[optB88-vdW//rev-vdW-DF2] Al–F bond cleavage in adsorbed Al(N(CH₃)₂)F to give adsorbed Al(N(CH₃)₂) and F on Al/Ru-terminated RuAl(110) (remark: the same calculation in rev-vdW-DF2 missed its lab check; the top lies below the separated reactants or products): activation barrier relative to the adsorbed reactant = 0.92 eV
[DD-RSH-CAM] corundum-type Ga₂O₃, Ca_Ga (remark: the carriers may be the host's own; a charge may not be stable; the host's gap may be too wide; this method missed its lab check): charge-state transition level (2+/+) referenced to the VBM = 1.27 eV, charge-state transition level (2+/+) under the CBM = 4.63 eV
[HISS] a Si vacancy with added H near the interface of SiO2 on the polar faces of 4H-SiC, 0.7 Å into the 4H-SiC from interface 1, the Si face, (0001), of 4H-SiC against SiO2 (remark: one site in one model; a metastable level in HSE06; includes a wider rearrangement of the stack; a broken-symmetry spin state; the same calculation in HSE06 missed its lab check): Et − Ev (+1/0), 4H-SiC = 0.92 eV
[DFT (r2SCAN)] Ru₂Al₃ (space group I4/mmm, #139), Co diffusion by exchange with a vacancy, Ru sublattice, paired with V_Ru, rich limits at the elemental references or the onset of spontaneous vacancy formation, other compounds not considered (remark: this method missed its lab check; an upper bound; diffusion in real samples may be far faster): activation energy of diffusion with equilibrium vacancies, Ru-rich = 5.73 eV, activation energy of diffusion with equilibrium vacancies, Al-rich = 3.82 eV
[transition-state theory on HSE06-D3(BJ)//r2SCAN+rVV10 with a ωB97M-V cluster correction] Si(110), with one F on each top Si atom, etch step F2(g) → F (on the site's neighbour Si) + F (on the site's own Si), with the surface's Si-Si parted (the first reaction of F2 near the Si-Si back bond of (*Si)(*SiF)2SiF), 1.25 nm² cell (remark: r2SCAN+rVV10 missed its lab check on barriers; another bond may react more easily): base-10 logarithm of the reaction rate in s⁻¹ per unoccupied site, starting from the gaseous reactant at 1 Torr and 25 °C = -2.3, base-10 logarithm of the reaction rate in s⁻¹ per unoccupied site, starting from the gaseous reactant at 1 Torr and 250 °C = 0.2, base-10 logarithm of the reaction rate in s⁻¹ per unoccupied site, starting from the gaseous reactant at 1 Torr and 600 °C = 1.7
[DFT (r2SCAN)] amorphous indium gallium zinc oxide with an atomic ratio of In:Ga:Zn = 2:1:2, Zn atom (bonded to 4 O; 3.28 Å from the defect) at an O vacancy with one H 3.5 Å away (charge -1; as H on metal; the missing O was bonded to 1 In, 1 Ga and 1 Zn; the metals nearest to the vacant site are Zn at 1.7 Å, In at 1.9 Å, In at 2.4 Å, Zn at 3.3 Å and In at 3.4 Å) (remark: not checked against measurements; a learned potential made the glass; it may ionize in a larger cell; metals trap two of the electrons, and in HSE06 such forms are almost never as stable as charge +1; without the cell's charged background, about 0.2 eV higher per unit of positive charge; with the core hole its sign may differ): initial-state Zn 1s binding energy relative to the average for zinc in the defect-free film = 0.18 eV, ΔEB(Zn 1s, initial state) with respect to the same site in the defect-free cell = 0.01 eV
[DD-r2SCAN] BN (space group F-43m, #216), Co_B, total magnetic moment 1 μB for q = +1 and 2 μB for q = 0 (remark: such values missed their lab check): vertical optical emission energy, conduction band to defect, charge +1 before capture = 4.88 eV, vertical optical transition energy for electron ionization at q = 0 = 5.93 eV, photon energy of vertical emission on hole capture at charge 0, if radiative = 0.75 eV, E_opt (vertical), hole photoionization to the valence band from charge +1 = 1.80 eV
[DFT (r2SCAN)] 4H-SiC, Hᵢ–Oᵢ complex, overall spin moment 1 μB when the defect charge is 0, 0 μB when it is -1, metastable arrangement when it is -1 (remark: one charge is never the lowest (negative U); one charge would lose its carrier to a band; from an extrapolated curve; such values missed their lab check): lattice relaxation energy in charge state -1, starting from the relaxed structure of charge state 0 = 0.35 eV, electron–phonon coupling strength (Huang–Rhys factor) in charge state -1, from the geometry of charge state 0 = 8.1
[r2SCAN on HSE06 geometries] zinc-blende SiGe (space group F-43m), Ni on Si's site, an ordered alloy, charge -2, spin 1, about C3v symmetry, nucleus: Si with 4 Ge at 2.40 Å, 7.84 Å from the atom with the most spin, mean of 6 alike (remark: the isotropic part lacks core polarization): isotropic hyperfine constant a(²⁹Si) = -5.19 MHz, anisotropic ²⁹Si hyperfine constant b (A∥ = a + 2b) = -0.73 MHz
[PBE0-D3(BJ)/SMD//B3LYP-D4] Si–Si oxidation by HO₂⁻(aq) in silicon modeled as the SiH₂(SiH₃)-SiH₃ cluster, etchant conc. 1 M, multistep oxidation, 0 extra explicit H2O (remark: this method missed its lab check; with so few waters the barrier may be far off): Gibbs energy of activation at 25 °C taken as the largest increase from the reactants or any preceding minimum = 33.6 kJ/mol, lg(k/s⁻¹) per bond from Eyring theory at 25 °C and c(etchant) = 1 mol/L = 6.9
[r2SCAN+rVV10] diamond(100)-(2×1):H, one H per dimer carbon atom, etch step (*C)2(*CH)CH + HCl(g) → (*C)(*CH)CHCl + *CH (HCl breaking the C-C back bond), 1.01 nm² surface cell: ΔZPE‡ (relative to the adsorbed state) = 0.13 eV, ΔZPE (separated reactants → TS) = 0.14 eV, ZPE correction to the reactant adsorption energy = 0.01 eV, ΔZPE_rxn (separated reactants → product) = 0.23 eV
[DFT (r2SCAN)] Mo2N (space group I41/amd), free-standing 0.93 nm diameter [100] nanowire, 24 atoms per repeat, as Mo16N8 (remark: this method missed its lab check on elements' work functions): Φ = 3.68 eV
[DFT (r2SCAN)] amorphous indium gallium zinc oxide with an atomic ratio of In:Ga:Zn = 1:3:2, O atom (bonded to 2 In and 1 Ga; 3.15 Å from the defect) at interstitial H (charge -1; as a hydroxyl; nearest metals Ga at 2.4 Å, Zn at 2.4 Å, In at 2.7 Å, Ga at 3.0 Å and Ga at 3.0 Å) (remark: not checked against measurements; a learned potential made the glass; metals trap two of the electrons, and in HSE06 such forms are almost never as stable as charge +1; without the cell's charged background, about 0.2 eV higher per unit of positive charge; with the core hole its sign may differ): initial-state O 1s binding energy relative to the average for oxygen in the defect-free film = -0.54 eV, ΔEB(O 1s, initial state) with respect to the same site in the defect-free cell = -0.08 eV
[RPBE on r2SCAN geometries] Ta₂C (space group P-3m1, #164), Be solute, chemical potentials bounded by the elemental phases or spontaneous vacancy formation, competing compounds not considered (remark: not checked against measurements): Q_int (equilibrium, Ta-rich, from the most stable site) = 3.60 eV, Q_int (equilibrium, C-rich, from the most stable site) = 3.22 eV
[LC-ωPBE-D3(BJ)/SMD//B3LYP-D4] Si-H bond breaking by aqueous OH⁻ etchant on silicon (Si(SiH₃)₃-H cluster model), 2 additional explicit water molecules, 1 M etchant, associative mechanism (remark: this method missed its lab check): ΔG of the reactant complex vs. separated reactants (25 °C) = 31.1 kJ/mol, ΔG_TS1 relative to the sum of the isolated reactants (Si–O bond making, T = 25 °C) = 45.9 kJ/mol, ΔG of the first intermediate (adduct) vs. separated reactants at 25 °C = 31.6 kJ/mol, ΔG‡(TS2) with respect to the separated reactants for Si–H bond scission at 25 °C = 71.7 kJ/mol, relative Gibbs energy ΔG of INT2 (bond cleaved, incoming group bound to the central atom, 25 °C, separated reactants as zero) = 56.9 kJ/mol, relative free energy of the product complex (PC) at 25 °C, with the sum of the isolated reactants set to zero = -44.3 kJ/mol
[r2SCAN ΔSCF] zinc-blende BAs, As_B–C_As complex, charge -1, atom: B with 1 C at 1.63 Å and 3 As at 2.07 to 2.19 Å, 1.6 Å from the defect (remark: such values missed their lab check, which had only other elements; one k-point can split like atoms by about 0.3 eV): ΔEB(B 1s) relative to the perfect crystal = -0.27 eV, initial-state term of ΔEB(B 1s) (defective minus perfect crystal) = -0.34 eV, core-hole screening component of the boron 1s XPS chemical shift vs. the defect-free crystal = 0.07 eV